Crystal; Space group; System; Theory; Remark; Highest zone-center phonon [cm-1]
In2TeSe; P63mc; -; rev-vdW-DF2; without LO-TO splitting; 204
TiSiC2; P63mc; -2% biaxial strain in the (0001) plane; PBE; without LO-TO splitting; 796
ZrWO5; I4mm; -; PET-OMAD-S (machine-learned potential); without LO-TO splitting; 1003
In5Ga3S8; P3m1; -; MACE-MPA-0+D3(BJ) (machine-learned potential); without LO-TO splitting; 317